| Formula | Symmetry | Case | Theory | Remark | Result |
|---|---|---|---|---|---|
| SnCd₄S₄Se | Cm | Va_S[0] center (site 1 of 4), 30-site supercell | GGA-PBEsol | doubtful: the average over energy may be far from the value at the Fermi level itself, and can even change the other way | density of states N(E) averaged over approximately EF ± 0.4 eV 0.112 states/eV per atom |
| Cr2InTe4 | I41/amd | Ni substituting for Cr, 1 in 8 | r²SCAN | - | density of states N(E) averaged over approximately EF ± 0.4 eV 0.342 states/eV per atom; electron spin polarization in an energy window around EF 47.64 %; total spin moment per cell 25.24 Bohr magnetons; max. atomic spin moment ms 3.576 Bohr magnetons |
| SrAu2In | R-3m | Ge substituting for In, 1 in 8 | GGA-PBEsol | - | density of states N(E) averaged over approximately EF ± 0.4 eV 0.459 states/eV per atom |
| Ag4CuIn | P3m1 | neutral Ag vacancy (site 4 of 4), 24-atom cell | GGA-PBEsol | - | density of states N(E) averaged over approximately EF ± 0.4 eV 0.293 states/eV per atom |
| 1T-NbS2 | P-3m1 | - | r²SCAN | - | density of states N(E) averaged over approximately EF ± 0.4 eV 0.523 states/eV per atom |
| Sc5Pd4Si6 | C2/m | - | r²SCAN | - | density of states N(E) averaged over approximately EF ± 0.4 eV 0.295 states/eV per atom |
| Ti8C5 | R-3m | Ge substituting for C (site 3 of 3), 1 in 10 | DFT-LDA | doubtful: the average over energy may be far from the value at the Fermi level itself, and can even change the other way | density of states N(E) averaged over approximately EF ± 0.4 eV 0.574 states/eV per atom |
| intermetallic Fe₃Co | C2/m | Zn_Fe center (site 2 of 3), substituted fraction x = 1/24 | r²SCAN | - | density of states N(E) averaged over approximately EF ± 0.4 eV 0.446 states/eV per atom; electron spin polarization in an energy window around EF -39.64 %; total spin moment per cell 75.38 Bohr magnetons; max. atomic spin moment ms 2.890 Bohr magnetons |
| intermetallic YTiPt₆ | P4/mmm | Va_Pt[0] center (next to 8 Pt and 4 Ti), 32-site supercell | MS-B86bl | - | density of states N(E) averaged over approximately EF ± 0.4 eV 0.486 states/eV per atom |
| intermetallic Ta₂V₄FeIr | Pm | - | r²SCAN | - | density of states N(E) averaged over approximately EF ± 0.4 eV 0.712 states/eV per atom; VRH shear modulus G 114.8 GPa; modulus of elasticity (Hill average) 296.9 GPa; ΔE_mix vs. Pm3̄ V₆FeIr and Pm3̄ Ta₆FeIr 42.49 meV atom⁻¹; Voigt-Reuss-Hill Poisson ratio ν_VRH 0.293; longitudinal sound velocity vl (polycrystalline) 5.744 km s⁻¹ |
| In3Se4 | R-3m | Ca substituting for In (3-fold site), 1 in 12 | HSE06+D3(BJ) | doubtful | density of states N(E) averaged over approximately EF ± 0.4 eV 0.149 states/eV per atom |
| W₂NbS₃Se₃ | P3m1 | Sb_Nb center, substituted fraction x = 1/4 | r²SCAN+D3(BJ) | - | density of states N(E) averaged over approximately EF ± 0.4 eV 0.152 states/eV per atom |
| La4PSe2S | I4/mmm | - | vdW-DF3-opt1 | - | density of states N(E) averaged over approximately EF ± 0.4 eV 0.476 states/eV per atom; ΔE_mix vs. I4/mmm La₄PSe₃ and I4/mmm La₄PS₃ 12.62 meV atom⁻¹ |
| Ba3Fe2PbO9 | P-3m1 | neutral O vacancy (next to 2 Fe), 30-atom cell | HSE | - | density of states N(E) averaged over approximately EF ± 0.4 eV 0.048 states/eV per atom; electron spin polarization in an energy window around EF 99.97 %; total spin moment per cell 18 Bohr magnetons; max. atomic spin moment ms 3.848 Bohr magnetons |
| Co2Ni3Pt5Cu6 | P1 | - | DFT-LDA | - | density of states N(E) averaged over approximately EF ± 0.4 eV 1.100 states/eV per atom; electron spin polarization in an energy window around EF -33.16 %; max. atomic spin moment ms 1.696 Bohr magnetons |
| niobium oxide (NbO) | Pm3̄m | Si_Nb center, substituted fraction x = 1/12 | r²SCAN | - | density of states N(E) averaged over approximately EF ± 0.4 eV 0.335 states/eV per atom |
| intermetallic Ta₄Mo₂RuCo | R3̄m | Va_Ta[0] center (next to 1 Co, 4 Mo and 3 Ru), 32-site supercell | HSE | - | density of states N(E) averaged over approximately EF ± 0.4 eV 0.449 states/eV per atom; electron spin polarization in an energy window around EF 5.88 %; total spin moment per cell 4.706 Bohr magnetons; max. atomic spin moment ms 1.837 Bohr magnetons |
| intermetallic PdAl₂ | Fm3̄m | Pb_Al center, 12.5% Pb doping | DFT-LDA | doubtful | density of states N(E) averaged over approximately EF ± 0.4 eV 0.382 states/eV per atom |
| V₃Te₂Se₄ | Cm | - | rMS-RPBEl | - | density of states N(E) averaged over approximately EF ± 0.4 eV 0.551 states/eV per atom |
| tungsten arsenide (WAs₂) | C2/m | Ga_W center, substituted fraction x = 1/12 | r²SCAN+SOC | - | density of states N(E) averaged over approximately EF ± 0.4 eV 0.392 states/eV per atom |
| intermetallic BaNi₃Zn₂ | P6/mmm | - | WC | - | density of states N(E) averaged over approximately EF ± 0.4 eV 0.508 states/eV per atom |
| rhodium cobalt phosphide (RhCoP) | P4/nmm | - | GGA-PBEsol | - | density of states N(E) averaged over approximately EF ± 0.4 eV 0.841 states/eV per atom |
| intermetallic TiRhPtAu | I4̄m2 | Ga_Au center, substituted fraction x = 1/8 | GGA-PBEsol | - | density of states N(E) averaged over approximately EF ± 0.4 eV 0.548 states/eV per atom |
| intermetallic CaMgIn | I4/mmm | - | OFR2 | - | density of states N(E) averaged over approximately EF ± 0.4 eV 0.608 states/eV per atom |
| magnesium hafnium carbide (MgHf₂C) | R3m | Cl_C center, substituted fraction x = 1/7 | GGA-PBEsol | - | density of states N(E) averaged over approximately EF ± 0.4 eV 0.616 states/eV per atom |
| scandium zirconium tin carbide (ScZrSnC) | P6̄m2 | Sc_Zr[0] center, 32-site supercell | r²SCAN | - | density of states N(E) averaged over approximately EF ± 0.4 eV 0.351 states/eV per atom |
| intermetallic Au₄AgCu₂ | Pbam | - | r²SCAN | - | density of states N(E) averaged over approximately EF ± 0.4 eV 0.294 states/eV per atom |
| gold tin antimonide (AuSnSb) | R3 | - | r²SCAN+SOC | - | density of states N(E) averaged over approximately EF ± 0.4 eV 0.433 states/eV per atom |
| lanthanum platinum germanide (La₃Pt₄Ge₂) | C2/m | - | BLYP | - | density of states N(E) averaged over approximately EF ± 0.4 eV 0.674 states/eV per atom |
| lanthanum aluminum silicide (LaAl₂Si₂) | I4/mmm | - | HSE | - | density of states N(E) averaged over approximately EF ± 0.4 eV 0.418 states/eV per atom |
| tungsten chromium nitride (W₅CrN₆) | P3m1 | Va_W[0] center (site 5 of 5), 48-site supercell | SOGGA11 | - | density of states N(E) averaged over approximately EF ± 0.4 eV 0.606 states/eV per atom; electron spin polarization in an energy window around EF 5.52 %; max. atomic spin moment ms 1.527 Bohr magnetons |
| intermetallic BaRh₂Zn | R3m | Va_Zn[0] center, 32-site supercell | HSE | - | density of states N(E) averaged over approximately EF ± 0.4 eV 0.611 states/eV per atom |